Calculated properties

At the DFT (r2SCAN) level, DyNi4P2 (P42/mnm) shows a resistivity–mean free path product along the worst axis of 19.2 ×10⁻¹⁶ Ω m².
According to DFT (r2SCAN), MoCo2Zn (Fm-3m) has a Fermi-level density of states of 0.26 per eV per atom.